First-principles data

A surface Zr atom (bonded to 6 O, and to C of the adsorbate; 1.6 Å below the adsorbate-free surface's top heavy atom) beside intact adsorbed hexafluorobutadiene on surface-hydroxylated m-ZrO2(-111) (4.5 OH_br/nm²) (adsorption density 0.75 nm⁻²) was studied in r²SCAN+rVV10, where its shortest Zr–O bond equals 1.98 Å, its longest Zr–O bond length equals 2.71 Å and its Zr–C bond length to the adsorbate equals 2.42 Å.